Crystal; Symmetry; Case; Theory; Remark; Result
tetragonal hafnium oxide; -; tantalum incorporated on the hafnium sublattice, 1-in-8 replacement; DFT-PBEsol; -; net spin moment of the cell 1 μB
CsNiCl3; P63/mmc; Cu substituting for Ni, 12.5% Cu; DFT-PBE; -; "net spin moment of the cell 15 μB; largest spin moment on one atom 1.464 μB"
w-aluminum nitride; -; neutral nitrogen vacancy, periodic cell with 36 atoms; optB88-vdW; doubtful; net spin moment of the cell 1 μB
ordered W0.5Mo0.5O3; P4mm, No. 99; nitrogen incorporated on the oxygen sublattice (next to 1 W), 16.7% N substitution; DFT-PBE; -; "net spin moment of the cell 1 μB; largest spin moment on one atom 0.224 μB"
ordered Al0.25Ga0.75P; P-43m, No. 215; iron incorporated on the aluminum sublattice, 1-in-4 replacement; DFT-PBEsol; doubtful: the moment doesn't fit the electron count, so bands are partly filled on this k-mesh; "net spin moment of the cell 3.888 μB; largest spin moment on one atom 2.829 μB"
Na2SeO4; Fddd; neutral Na interstitial, 28-atom cell; DFT-PBE; -; "net spin moment of the cell 1 μB; largest spin moment on one atom 0.202 μB"
BGSe (BaGa4Se7); Pc, No. 7; antimony incorporated on the selenium sublattice (site 7 of 7), 1-in-14 replacement; PBE+D4; doubtful; "net spin moment of the cell 0.290 μB; largest spin moment on one atom 0.059 μB"
InAlO3; R3c; neutral Al vacancy, 40-atom cell; DFT-PBE; -; "net spin moment of the cell 3 μB; largest spin moment on one atom 0.315 μB"
ordered In0.8Al0.2As; Cm, No. 8; neutral indium vacancy (site 2 of 4), periodic cell with 30 atoms; SCAN; doubtful; net spin moment of the cell 0.977 μB
CoMgGeO4; Imma, No. 74; neutral germanium vacancy, periodic cell with 28 atoms; DFT-PBEsol; -; "net spin moment of the cell 0.000 μB; largest spin moment on one atom 2.597 μB"
chromium silicon telluride (CrSiTe3); -; neutral antisite chromium on the silicon sublattice in a sheet, periodic cell with 30 atoms; DFT-PBE; -; "net spin moment of the cell 20 μB; largest spin moment on one atom 3.146 μB"
Ti2ZrHfO8; Cmm2, No. 35; vanadium incorporated on the titanium sublattice (site 1 of 2), 12.5% V substitution; PBEsol+U; -; "net spin moment of the cell 0.999 μB; largest spin moment on one atom 1.004 μB"
MnCs2Te2; C2/c, No. 15; neutral tellurium vacancy, periodic cell with 30 atoms; DFT (r2SCAN); -; "net spin moment of the cell 0.000 μB; largest spin moment on one atom 4.501 μB"
orthorhombic magnesium silicon nitride; Pna2_1, No. 33; antimony incorporated on the silicon sublattice, 12.5% Sb substitution; DFT (r2SCAN); -; "net spin moment of the cell 0.999 μB; largest spin moment on one atom 0.188 μB"
TiO2; C2; Al substituting for Ti (site 4 of 4), 25% Al; DFT-PBE; -; "net spin moment of the cell 1 μB; largest spin moment on one atom 0.376 μB"
Ruddlesden–Popper Nb2SrLi2O7; Cmcm, No. 63; fluorine incorporated on the oxygen sublattice (site 1 of 4), 1-in-14 replacement; DFT-PBE; doubtful; "net spin moment of the cell 0.250 μB; largest spin moment on one atom 0.140 μB"
Na2Cs2TeS; P4mm, No. 99; arsenic incorporated on the sulfur sublattice, 1-in-4 replacement; DFT-PBE; -; "net spin moment of the cell 1 μB; largest spin moment on one atom 0.257 μB"
hafnium germanate (HfGeO4); I4_1/a, No. 88; vanadium incorporated on the hafnium sublattice, 1-in-4 replacement; TASK; -; "net spin moment of the cell 1 μB; largest spin moment on one atom 1.194 μB"
Cs2SnSe3; C2/m; Sr substituting for Cs (7-fold site), 25% Sr; DFT (LDA); doubtful; "net spin moment of the cell 0.231 μB; largest spin moment on one atom 0.035 μB"
PbSi2C3; Imm2, No. 44; gallium incorporated on the silicon sublattice, 1-in-10 replacement; PBEsol+D3(BJ); doubtful; "net spin moment of the cell 0.000 μB; largest spin moment on one atom 0.000 μB"
ordered Mg0.75Zn0.25O; C2/m, No. 12; nitrogen incorporated on the oxygen sublattice (next to 5 Mg and 1 Zn), 6.25% N substitution; DFT-PBE; -; "net spin moment of the cell 1 μB; largest spin moment on one atom 0.380 μB"
In5Al2N7; C2; neutral Al vacancy, 28-atom cell; DFT (LDA); -; "net spin moment of the cell 3 μB; largest spin moment on one atom 0.732 μB"
CaNa2OF2; P4/mmm, No. 123; neutral sodium vacancy, periodic cell with 24 atoms; DFT-PBE; doubtful; net spin moment of the cell 1 μB
Ba2SrSn3O9; P-3m1; N substituting for O (4-fold site), 1 in 18; DFT (r2SCAN); -; "net spin moment of the cell 1 μB; largest spin moment on one atom 0.582 μB"
cubic aluminum arsenide; -; neutral antisite aluminum on the arsenic sublattice, periodic cell with 32 atoms; hybrid DFT (HSE06); doubtful; "net spin moment of the cell 0.250 μB; largest spin moment on one atom 0.019 μB"
ZnMg6O7; R-3m, No. 166; nitrogen incorporated on the oxygen sublattice (site 3 of 4), 14.3% N substitution; PBE+D3(BJ); doubtful: the moment doesn't fit the electron count, so bands are partly filled on this k-mesh; "net spin moment of the cell 0.815 μB; largest spin moment on one atom 0.682 μB"
Zn4Si3GeN8; P1; neutral Si vacancy (site 2 of 3), 32-atom cell; DFT (r2SCAN); -; net spin moment of the cell 4.001 μB
cubic Li3Bi; Fm-3m; Ca substituting for Li (next to 4 Bi and 4 Li), 1 in 24; DFT-PBEsol; doubtful: the moment doesn't fit the electron count, so bands are partly filled on this k-mesh; "net spin moment of the cell 0.774 μB; largest spin moment on one atom 0.039 μB"
ordered Zr0.5Ti0.5S2; P-3m1, No. 164; neutral zirconium vacancy, periodic cell with 24 atoms; optB86b-vdW; doubtful: the moment doesn't fit the electron count, so bands are partly filled on this k-mesh; "net spin moment of the cell 1.794 μB; largest spin moment on one atom 0.182 μB"
wurtzite GaN; P63mc; Ta substituting for Ga, under +0.75% of biaxial strain in the (0001) plane, 1 in 18; DFT-PBE; doubtful: the moment doesn't fit the electron count, so bands are partly filled on this k-mesh; "net spin moment of the cell 1.245 μB; largest spin moment on one atom 0.388 μB"
ordered Ge0.5Si0.5O2; Cmmm, No. 65; bismuth incorporated on the germanium sublattice, 1-in-4 replacement; DFT (LDA); doubtful; "net spin moment of the cell 0.360 μB; largest spin moment on one atom 0.088 μB"
Al2Se3; R3; Sb substituting for Se (site 2 of 4), 1 in 24; DFT-PBEsol; -; "net spin moment of the cell 0.994 μB; largest spin moment on one atom 0.072 μB"